Simulation summary

* zincblende mercury sulfide, bismuth substituting for sulfur, 1 in 16: r2SCAN meta-GGA calculated gap between filled and empty levels 0.000 eV
* 14H-PbI2 [P3m1], sheet, 1 layer: r2SCAN+rVV10 formation energy -0.94 eV per atom
* karrooite (MgTi2O5) [Cmcm], Pt substituting for Mg, 1 in 6: HSE06 hybrid DFT calculated widest gap near the Fermi level 2.795 eV, calculated gap between filled and empty levels 2.795 eV; vs measured: undoped MgTi2O5 (pseudobrookite, Cmcm): band gap = 3.4 eV
* tetragonal Al2RhRu [P4/mmm]: PET-OMat-S (machine-learned potential) elastic constant C44 109.8 GPa, Poisson's ratio (Hill average) 0.265, longitudinal speed of sound in a polycrystal 6.498 km/s, transverse speed of sound in a polycrystal 3.674 km/s, elastic Debye temperature 510.6 K
* Ba6NO3F2 [C2/m]: SevenNet-0 (machine-learned potential) shear modulus (Hill average) 22.66 GPa, Young's modulus (Hill average) 59.21 GPa, Poisson's ratio (Hill average) 0.307, longitudinal speed of sound in a polycrystal 3.848 km/s, transverse speed of sound in a polycrystal 2.032 km/s, elastic Debye temperature 236.8 K
* cubic AlCu2Ti [Fm-3m], chromium substituting for copper, 1 in 16: AM05 (remark: doubtful: it includes the strain energy of another functional's geometry) substitution energy 0.65 eV
* trigonal O9Sr3TaTi2 [P-3m1], neutral oxygen vacancy defect (next to 2 Ti), 30-atom cell: HISS+SOC density of states within about 0.4 eV of the Fermi level 0.190 states/eV per atom
* triclinic CuLa8Sn2 [P-1]: DFT (PBEsol) density of states within about 0.4 eV of the Fermi level 1.187 states/eV per atom
* hexagonal AlC2RuZr4 (11-20) [P-6m2], 4.9 Å film: DFT (PBEsol) work function 3.49 eV
* tetragonal AlAs4Ga2In [I-4], neutral aluminum-on-indium antisite, 32-atom cell: HSE06 hybrid DFT calculated widest gap near the Fermi level 1.496 eV, calculated gap between filled and empty levels 1.496 eV
* monoclinic C3CoN2PSr3 [Pm]: HSE06 hybrid DFT calculated band gap 1.05 eV
* monoclinic Mg3S2Se (010) [Cc], 18.3 Å film: HSE06 hybrid DFT mean distance to the nearest neighbour 2.446 Å, distance between the film's outermost nuclei 16.61 Å, shortest distance between two atoms 2.356 Å
* C11b AlCr2, gold substituting for chromium, 1 in 18: r2SCAN+rVV10 density of states within about 0.4 eV of the Fermi level 0.658 states/eV per atom
* Rb2PdH2 [I4/mmm]: DFT (PBEsol) lowest optical phonon at the zone centre (negative if imaginary) 45.87 cm⁻¹
* monoclinic MnO4Ti (001) [P2/c], 9.7 Å film: PBEsol+U (remark: not the ground state) magnetic moment 0.50 μB per atom
* MnNi9Pt2, (0001) thin film, about 12 Å thick ({111} on the underlying cubic axes), with Co for the outermost Ni: HSE06 hybrid DFT density of states within about 0.2 eV of the Fermi level 0.253 states/eV per atom, spin polarisation near the Fermi level -1.36 %, largest spin moment on one atom 3.869 μB
* cubic magnesium silicide [Fm-3m]: SCAN (remark: doubtful) refractive index at 193 nm 0.434; vs measured: refractive index = 4 (at 550 nm, approximate value)
* monoclinic CaHfLa2O6 [P21/c]: BEEF-vdW electron effective mass 2.66 electron masses
* monoclinic RhRu5Ta6 (100) [C2/m], 6.2 Å film: r2SCAN meta-GGA density of states within about 0.2 eV of the Fermi level 0.861 states/eV per atom
* Cd4ZnS5 [Imm2], (100) surface, 8.1 Å film: DFT (PBEsol) ionization energy 6.01 eV
* TaFeGe [P63mc], (11-20) surface, 4.1 Å film: HSEsol calculated band gap 0.00 eV
* cubic Co4IrTi [F-43m]: DFT (PBEsol) density of states within about 0.4 eV of the Fermi level 1.258 states/eV per atom, spin polarisation near the Fermi level -51.41 %, largest spin moment on one atom 1.505 μB
* orthorhombic CuFe2S3 [Pnma], neutral copper vacancy defect, 24-atom cell, from the pure elements: DFT (PBEsol) formation energy 0.75 eV
* orthorhombic GaGe2Pd8 (001) [Immm], 11.6 Å film: HSE06 hybrid DFT (remark: doubtful: it includes the strain energy of another functional's geometry) surface energy 1.36 J/m²
* Pb3SnSSe3 [Amm2], neutral Sn vacancy, 32-atom cell: HSE06 hybrid DFT (remark: doubtful: the cells may differ in a second way, such as a distortion that only some of them made, so their differences needn't come from the stated change) largest shift of a host atom 0.600 Å
* monoclinic Nb2S6Se4Sn3 [Cm], 2D sheet, 2 layers: HISS calculated smallest direct gap 0.752 eV
* D03 AlCu3, silver substituting for aluminum, 1 in 8: DFT (PBEsol) (remark: doubtful) substitution energy 1.16 eV
* monoclinic Hf2NbO8Sc [C2], nitrogen substituting for oxygen (4-fold site), 1 in 16: HSE06 hybrid DFT lattice constant a 5.069 Å, lattice constant c 10.30 Å, mean distance from the doped site to its nearest neighbour 1.922 Å, change in volume per atom 0.578 %
* orthorhombic Ca5Ga2Mg [Fmmm], neutral magnesium vacancy defect, 32-atom cell: HSE06 hybrid DFT density of states within about 0.4 eV of the Fermi level 0.679 states/eV per atom
* monoclinic BK3P2 [C2/c], neutral phosphorus vacancy defect, 24-atom cell, from the pure elements: WC (remark: doubtful: it includes the strain energy of another functional's geometry) formation energy 3.45 eV
* 3R-copper indium oxide, palladium substituting for copper, 1 in 7: mBJ net spin moment of the cell 1 μB, largest spin moment on one atom 0.546 μB
* orthorhombic CaNi2P4 (010) [Fddd], 6.9 Å film: WC (remark: doubtful: it includes the strain energy of another functional's geometry) surface energy 1.23 J/m²